Compound, Space group, System, Functional, Remark, ¹⁷⁷Hf isotropic hyperfine parameter a_iso [MHz], Axial hyperfine constant b of hafnium-177 with A∥ = a + 2b [MHz]
polar orthorhombic hafnium oxide, Pca2₁, "O interstitial (Oᵢ), charge +1, spin 1/2, about C1 symmetry, nucleus: Hf with 8 O at 2.04 to 2.30 Å, 2.19 Å from the atom with the most spin", PBEsol on HSE06 geometries, this charge is never the stable one; the electron may be partly the host's own; the isotropic part lacks core polarization, -7.85, -0.32
HZO, Pc, "Al atom occupying a Hf lattice site (AlHf), polar orthorhombic phase, Hf and Zr in alternate (001) planes, charge +1, spin 1, about C1 symmetry, nucleus: Hf with 7 O at 2.02 to 2.23 Å, 3.73 Å from the atom with the most spin", DD-PBE0 on HSE06 geometries, "a lower, rearranged state exists; the isotropic part lacks core polarization", -12.2, -0.29